Computed values

reactant-complex minimum on the gas-phase potential energy surface for the silylation ReCl$_5$ + SiH$_2$Cl$_2$ → Re(SiHCl$_2$)Cl$_4$ + HCl, triplet multiplicity by ωB97X-V -> H-Cl distance (bond that the reaction forms) 3.28 Å, H-Cl Mayer bond order (bond that the reaction forms) 0.00
MoO$_2$Cl$_2$ + PH$_3$ → MoO$_2$(PH$_2$)Cl + HCl protolysis transition state in the gas phase, singlet-state reaction by ωB97X-D3(BJ) -> H-Cl distance (forming bond) 1.47 Å, H-Cl Mayer bond order (forming bond) 0.57
product-side complex in the gas-phase protolytic ligand exchange AlHCl$_2$ + H$_2$ → AlH$_2$Cl + HCl, S = 0 by ωB97X-D3(BJ) -> H-Cl distance (bond that the reaction forms) 1.29 Å, H-Cl Mayer bond order (bond that the reaction forms) 0.93
gas-phase proton-transfer reaction RhCl2I + HI → RhClI2 + HCl by ωB97X-D3(BJ) -> H-Cl distance (new bond in the second product) 1.28 Å, H-Cl Mayer bond order (new bond in the second product) 0.99
the transition state of the gas-phase protolysis RuCl4 + HCOOH → Ru(HCOO)Cl3 + HCl, singlet path by ωB97X-D3(BJ) -> H-Cl distance (forming bond) 1.29 Å, H-Cl Mayer bond order (forming bond) 0.94
initial complex formed between WCl$_5$ and CH$_3$CH$_2$OH in the gas phase before protolytic cleavage to W(CH$_3$CH$_2$O)Cl$_4$ and HCl, calculated as a doublet by ωB97X-D3(BJ) -> H-Cl distance (bond that the reaction forms) 2.60 Å, H-Cl Mayer bond order (bond that the reaction forms) 0.03
the transition state of the gas-phase protolysis RuCl3F + HF → RuCl2F2 + HCl, quintet path by ωB97X-D3(BJ) -> H-Cl distance (forming bond) 1.49 Å, H-Cl Mayer bond order (forming bond) 0.57
NbHCl$_4$ + H$_2$ → NbH$_2$Cl$_3$ + HCl protolysis transition state in the gas phase, singlet-state reaction by ωB97X-D3(BJ) -> H-Cl distance (forming bond) 1.42 Å, H-Cl Mayer bond order (forming bond) 0.62
initial complex formed between Ta(CH$_3$O)$_3$Cl$_2$ and CH$_3$OH in the gas phase before protolytic cleavage to Ta(CH$_3$O)$_4$Cl and HCl, S = 0 by ωB97X-D3(BJ) -> H-Cl distance (bond that the reaction forms) 2.44 Å, H-Cl Mayer bond order (bond that the reaction forms) 0.04
intermediate complex in the gas-phase protolytic reaction between W(NH$_2$)$_3$Cl$_3$ and NH$_3$ forming W(NH$_2$)$_4$Cl$_2$ and HCl, S = 0, reacting bonds present: only the original H-N and the newly formed W-N by ωB97X-D3(BJ) -> H-Cl distance (bond that the reaction forms) 2.13 Å, H-Cl Mayer bond order (bond that the reaction forms) 0.23